Computed values

Q: What does PBEsol on r2SCAN+rVV10 geometries give for an isolated slab with 3 metal-atom layers built from bulk ferroelectric Pca21 HfO2 in the (111) orientation (clean slab with relaxed in-plane lattice vectors, areas from the initial (as-cut) cell, polar axis along [001]) (remark: not checked against measurements)?
A: The energy of the parent bulk crystal relative to the bulk monoclinic (P21/c) phase is 60.0 meV per cation and the vacuum level of the positively polarized surface relative to the negatively polarized surface is -1.27 eV.

Task: estimate the one-shot HSE06 on r2SCAN+rVV10 orbitals and geometries result for a free-standing (110) slab of tetragonal (P42/nmc) Hf0.5Zr0.5O2 with 8 cation layers (2 O replaced (2 F for each) per 26 Å² surface cell per side, layer-by-layer Hf/Zr ordering, indices of the 3.6 × 3.6 × 5.2 Å bulk cell) (remark: not checked against measurements).
Answer: energy of the parent bulk crystal relative to the bulk monoclinic (P21/c) phase 125.9 meV per cation